compound  space group  case  expt.  method  remark  result
Mg3 O1 S1 Se1  No. 9  -  -  r2SCAN meta-GGA  -  average volume per atom 19.3 Å³/atom
Cs1 I1 O2 S1  No. 8  -  -  HSE06 hybrid DFT  -  average volume per atom 29.3 Å³/atom
Ag1 Sn2  No. 225  -  -  HISS  -  frequency of the lowest Γ-point optical mode (negative values denote imaginary frequencies) 85.51 cm^-1
Cd3HgTe4  R3m  -  -  r2SCAN meta-GGA  doubtful  lattice thermal conductivity at 300 K, averaged over x, y and z 1.780 W m-1 K-1; lattice thermal conductivity in the c direction at 300 K 1.369 W m-1 K-1; average κ_L at 300 K (isotopically pure) 1.796 W m-1 K-1
ordered Ba0.5Ca0.5ZnGe  No. 44  -  -  DFT (PBEsol)  -  bulk modulus K 50 GPa
ordered Ba0.75Ca0.25PAs  No. 8  -  -  BEEF-vdW  -  average DOS within approximately ±0.4 eV of the Fermi level 0.250 states/eV per atom; energy relative to the composition-weighted average of BaPAs and CaPAs in their P21/m forms 22.78 meV atom⁻¹
Ba2 Cu3 O6 Sr1  No. 12  -  -  MACE-MPA-0 (machine-learned potential)  -  G_Hill 56.47 GPa; Young's modulus (Voigt–Reuss–Hill average) 142.6 GPa; Γ-point frequency of the computational cell's topmost phonon branch 429.2 cm^-1; energy relative to the composition-weighted average of SrCuO2 and BaCuO2 in their P4/mmm forms 10.96 meV atom⁻¹; ν (Hill average) 0.263; polycrystalline longitudinal sound velocity 5.409 km/s
Ti4RhAu3  I4/mmm  -  -  HSE06 hybrid DFT  -  average DOS within approximately ±0.2 eV of the Fermi level 0.879 states/eV per atom
Ga1 Pt1 V2  No. 123  -  -  MS-PBEl  -  average DOS within approximately ±0.2 eV of the Fermi level 0.947 states/eV per atom; ⟨v_F⟩ 3.349 10⁵ m/s
chalcopyrite ZnGeAs2  I-42d  +3.6% biaxial strain in the (110) plane, other dimensions held  unstrained ZnGeAs2 (chalcopyrite, I-42d): band gap 1.16 eV  DFT (PBEsol)  -  calculated energy gap 0.00 eV
Al2 B1 P3  No. 156  at 6 GPa  -  PET-OMat-S (machine-learned potential)  -  lattice thermal conductivity at 300 K, averaged over x, y and z 37.05 W m-1 K-1; in-plane (⊥ c) lattice thermal conductivity at 300 K 40.33 W m-1 K-1; lattice thermal conductivity in the c direction at 300 K 30.49 W m-1 K-1; average κ_L at 300 K (isotopically pure) 37.25 W m-1 K-1
Fe2 Ta1 Zr1  No. 123  -  -  PBEsol+DMFT  -  max. long-lived d moment (PM state) 0.619 μ_B; largest unscreened (instantaneous) d-shell local moment 1.796 μ_B; quasiparticle mass renormalisation 1.905
Ga1 In1 La1 Sn1  No. 47  -  -  PET-OMAD-S (machine-learned potential)  -  G_Hill 28.17 GPa; Young's modulus (Voigt–Reuss–Hill average) 73.42 GPa; ν (Hill average) 0.303; polycrystalline longitudinal sound velocity 3.639 km/s; polycrystalline transverse sound velocity 1.935 km/s; Debye temperature (elastic) 221.9 K
C2 Ta2 Ti1  No. 71  -  -  PBEsol+DMFT  -  max. long-lived d moment (PM state) 0.067 μ_B; largest unscreened (instantaneous) d-shell local moment 1.559 μ_B; quasiparticle mass renormalisation 1.050
In4Sn4BiSb3  P-43m  -  -  HSE06 hybrid DFT  -  E_form 0.19 eV atom⁻¹
Pb7 S2 Se1 Te4  No. 160  -  -  SCAN  doubtful: it includes the strain energy of another functional's geometry  E_form -0.48 eV atom⁻¹
H4 In1 Na1  No. 63  -  -  PET-MAD-S 1.6+D3(BJ) (machine-learned potential)  -  average volume per atom 14.8 Å³/atom
Fe2 H2 O1 S2 Sr2  No. 139  constrained to the Sr2Fe2OS2F2 lattice  -  DFT (PBEsol)  -  magnetic moment 0.77 Bohr magnetons per atom
Cu2 Mn1 S3 Si1 Te1  No. 8  -  -  HISS  not the ground state; doubtful  electron band mass 0.29 m_e
Pb1 Rh10 Sn1  No. 12  -  -  DFT (PBEsol)  without LO-TO splitting  top zone-centre optical mode 232 cm^-1
Co5 Pd1  No. 164  -  -  HSE06 hybrid DFT  doubtful: the run may have ended in a false, metastable or unconverged electronic or spin state  average DOS within approximately ±0.2 eV of the Fermi level 0.505 states/eV per atom; electron spin polarization in an energy window around E_F -55.47 %; maximum local spin moment 2.139 μ_B
Be2 N3 P1  No. 36  -  -  DFT-LDA  -  E_form -1.31 eV atom⁻¹
Ge2 Ir1 Sr1  No. 166  +1.5% biaxial strain parallel to (0001)  -  HSE06 hybrid DFT  without LO-TO splitting  top zone-centre optical mode 190 cm^-1
Ag2 Br3 Cl2 Cs3  No. 139  +1% [110] uniaxial strain  -  HSE06 hybrid DFT  -  calculated energy gap 3.54 eV